Simulation summary

Compound	System	Functional	Remark	Electric quadrupole coupling constant C_Q of the O-17 nucleus [MHz]
amorphous InGaZnO₄ with a low mass density of 5.24 g cm⁻³	O atom (bonded to 2 Ga and 1 Zn; 3.92 Å from the defect) at interstitial H (charge -1; as H on metal; nearest metals Zn at 1.7 Å, Zn at 1.8 Å, Zn at 3.5 Å, Ga at 3.6 Å and In at 3.7 Å)	HSE06 on r2SCAN geometries	such values missed their lab check; a learned potential made the glass; usually not the lowest form at this charge; includes a lasting rearrangement of the glass	4.37